With PBE0-D3(BJ)//ωB97X-D3(BJ), we obtain for the gas-phase dissociative ionization e⁻ + Pd(OH)(hfac) → Pd(hfac) + OH⁺ + 2 e⁻ (hfac: hexafluoroacetylacetonato) (remark: not checked against measurements) a thermochemical threshold energy at 0 K of 15.25 eV. With r2SCAN-D4//ωB97X-D3(BJ), we obtain for the gas-phase dissociative electron attachment e⁻ + WF6(thf) → WF5(thf) + F⁻ (thf: tetrahydrofuran) (remark: not checked against measurements) a thermochemical threshold energy at 0 K of 0.88 eV. Calculations on the gas-phase dissociative electron attachment e⁻ + TaCl4(hfac) → TaCl3(hfac)⁻ + Cl (hfac: hexafluoroacetylacetonato) with r2SCAN-D4//ωB97X-D3(BJ) (remark: not checked against measurements) yield a thermochemical threshold energy at 0 K of 0.36 eV. Calculations on Ti(C3H5)Cl₃(g) + e⁻ → TiCl₃(g) + C3H5⁻(g) with CCSD(T)//ωB97X-D3(BJ) (remark: not checked against measurements; some of this molecule's thresholds have a large triples correction) yield a thermochemical threshold energy at 0 K of 1.56 eV. Calculations on the gas-phase dissociative ionization e⁻ + NbCl5(NCMe) → NbCl5 + MeCN⁺ + 2 e⁻ (NCMe: acetonitrile) with B2GP-PLYP-D3(BJ)//ωB97X-D3(BJ) (remark: not checked against measurements) yield a thermochemical threshold energy at 0 K of 12.88 eV. Calculations on the dissociative attachment process e + WCl₄Br → Cl + WCl₃Br⁻ in the gas phase with CCSD(T)//ωB97X-D3(BJ) (remark: not checked against measurements; a large triples correction) yield a thermochemical threshold energy at 0 K of 0.42 eV. With B2GP-PLYP-D3(BJ)//ωB97X-D3(BJ), we obtain for the gas-phase dissociative electron attachment e⁻ + ScCl3(thf) → ScCl2(thf)⁻ (as loosely held pieces) + Cl (thf: tetrahydrofuran) (remark: not checked against measurements; another form is lower in this method) a thermochemical threshold energy at 0 K of 5.45 eV. Calculations on fragmentation of the vapor-phase pyridine complex NbF₅(C5H5N) on electron capture into F⁻ and NbF₄(C5H5N) (py: pyridine) with r2SCAN-D4//ωB97X-D3(BJ) (remark: not checked against measurements) yield a thermochemical threshold energy at 0 K of 2.28 eV. Calculations on the gas-phase dissociative ionization e⁻ + SeMe(NiPr2) → SeMe + NiPr2⁺ (rearranged) + 2 e⁻ with PBE0-D3(BJ)//ωB97X-D3(BJ) (remark: not checked against measurements) yield a thermochemical threshold energy at 0 K of 6.54 eV. With ωB97M-V//ωB97X-D3(BJ), we obtain for the gas-phase dissociative electron attachment e⁻ + TePhCl → TePh + Cl⁻ (remark: not checked against measurements) a thermochemical threshold energy at 0 K of -1.03 eV. Calculations on the gas-phase dissociative ionization e⁻ + Cu(nacnac)(OH2) → Cu(nacnac)⁺ + H2O + 2 e⁻ (nacnac: N,N'-dimethyl-2,4-pentanediiminato) with r2SCAN-D4//ωB97X-D3(BJ) (remark: not checked against measurements) yield a thermochemical threshold energy at 0 K of 7.00 eV. With B2GP-PLYP-D3(BJ)//ωB97X-D3(BJ), we obtain for the gas-phase dissociative ionization e⁻ + SiI(NMe2)2 → SiI(NMe2) + NMe2⁺ (rearranged) + 2 e⁻ (remark: not checked against measurements) a thermochemical threshold energy at 0 K of 7.79 eV.